DFT results

DFT (r2SCAN) run on Fe1 Ge1 Mn1 Ti1 (space group F-43m, #216), (110) facet, Fe1 Ge1 Mn1 Ti1-terminated, with Fe1 Ge1 Mn1 Ti1 beneath finished: surface energy σ = 1.6 J/m²
DFT (r2SCAN) run on As1 La1 O1 Pd1 (space group P4/nmm, #129), (100) facet, As1 La1 O1 Pd1-terminated, with As1 La1 O1 Pd1 beneath finished: surface energy σ = 0.9 J/m²
DFT (r2SCAN) run on B2 NiAl, (100) facet, terminated by half a layer of Al, with Ni beneath finished: surface energy σ = 2.5 J/m²
DFT (r2SCAN) run on Li4 O5 U1 (space group I4/m, #87), (110) facet, Li-terminated, with O beneath finished: surface energy σ = 0.6 J/m²
r2SCAN+rVV10 run on BiAlS3 (space group P21/c), (10-2) surface, ending in S over Bi finished: surface energy σ = 0.3 J/m²
DFT (r2SCAN) run on H6 Li3 Rh1 (space group Pnma, #62), (101) facet, terminated by H (out of LiH), with Li, Li (out of LiH) and 2 H beneath finished: surface energy σ = 0.4 J/m²
DFT (r2SCAN) run on BaCr(PO4)2 (space group C2/m), (11-2) surface, ending in O over O and 2 O finished: surface energy σ = 0.7 J/m²
r2SCAN+U run on Rb2CrF5 (space group Pnma), (001) surface, ending in Rb over F finished: surface energy σ = 0.2 J/m²
DFT (r2SCAN) run on tetragonal Ba2YCu3O6 (space group P4/mmm, #123), (103) facet, O-terminated, with O and O beneath finished: surface energy σ = 0.9 J/m²
DFT (r2SCAN) run on S3 Si1 Sr1 (space group C2/m, #12), (11-1) facet, S-terminated, with S and SiS beneath finished: surface energy σ = 0.2 J/m²
DFT (r2SCAN) run on Ca2 Nb2 O7 (space group P21, #4), (10-1) facet, O-terminated, with O and Ca beneath finished: surface energy σ = 1.2 J/m²
DFT (r2SCAN) run on PbSb2O6-type SrSb2O6, (0001) facet, terminated by half a layer of Sr, with 3 O beneath finished: surface energy σ = 0.9 J/m²
DFT (r2SCAN) run on rock-salt ScN (space group Fm-3m), (210) surface, ending in ScN over ScN finished: surface energy σ = 2.1 J/m²
DFT (r2SCAN) run on YInO3 (space group P63cm), (10-10) surface, ending in O over YInO, O and YInO3 finished: surface energy σ = 1.2 J/m²
r2SCAN+rVV10 run on Nd2(C2O4)3·6H2O (space group P-1), (1-10) surface, ending in H over half a plane of O2H2, H, H, half a plane of O, H, half a plane of O, NdOH (out of NdO2H2), O and CO2 finished: surface energy σ = 0.4 J/m²
DFT (r2SCAN) run on Hf2 Ni3 Si4 (space group Cmce, #64), (010) facet, Ni-terminated, with Si beneath finished: surface energy σ = 2.1 J/m²
r2SCAN+rVV10 run on SrZn2Sb2 (space group P-3m1), (10-11) surface, ending in Zn over Sb finished: surface energy σ = 0.5 J/m²
DFT (r2SCAN) run on Cd1 Ge1 N2 (space group Pna21, #33), (100) facet, N-terminated, with CdGe beneath finished: surface energy σ = 1.5 J/m²
DFT (r2SCAN) run on Au1 In2 (space group P21/m, #11), (100) facet, In-terminated, with In, Au, Au, In, In, In, In and Au beneath finished: surface energy σ = 0.4 J/m²
DFT (r2SCAN) run on ZrCuSiAs-type LaMnAsO, (100) facet, LaMnAsO-terminated, with LaMnAsO beneath finished: surface energy σ = 1.1 J/m²
DFT (r2SCAN) run on CaLa2C (space group P-3m1), (10-11) surface, ending in half a plane of Ca over La finished: surface energy σ = 0.7 J/m²
DFT (r2SCAN) run on N4 Y1 Zr4 (space group I4/m, #87), (110) facet, terminated by half a layer of Y, with ZrN beneath finished: surface energy σ = 1.9 J/m²
r2SCAN+U run on Cr1 Cu2 Ga1 O4 (space group P-3m1, #164), (10-11) facet, terminated by half a layer of O, with half a layer of CuO, half a layer of Cr, half a layer of CuO, half a layer of O and Ga beneath finished: surface energy σ = 1.4 J/m²
DFT (r2SCAN) run on NbCo2B (space group P21/c), (010) surface, ending in 2 Co over NbB finished: surface energy σ = 3.2 J/m²